First-principles data

| Crystal | Space group | Functional | Volume per atom [A^3/atom] |
|---|---|---|---|
| NiPt3O8 (nickel platinum oxide) | P-3m1, No. 164 | r2SCAN+rVV10 | 11.0 |